{"compound": "monoclinic HfO2", "space_group": "P21/c", "system": "Mg on Hf's site next to Sn on Hf's site, charge -1, spin 1/2, about C1 symmetry, nucleus: Hf with 7 O at 2.03 to 2.21 Å, 2.17 Å from the atom with the most spin", "method": "HSE06", "remark": "this charge is never the stable one", "net spin on the atom (in its Voronoi cell) [electrons]": -0.012, "net s spin on the atom (in its PAW sphere) [electrons]": -0.001, "net p spin on the atom (in its PAW sphere) [electrons]": -0.001, "net d spin on the atom (in its PAW sphere) [electrons]": -0.012}
{"compound": "4H-silicon carbide", "space_group": "No. 186", "system": "arsenic substitutional on silicon complexed with a chlorine substitutional on carbon, 4H polytype, charge +1, spin 1/2, on the hexagonal site of C and the hexagonal site of Si, about Cs symmetry, nucleus: Si with 4 C at 1.88 to 1.90 Å, 2.65 Å from the atom with the most spin, mean of 2 alike", "method": "r2SCAN on HSE06 geometries", "net spin on the atom (in its Voronoi cell) [electrons]": 0.050}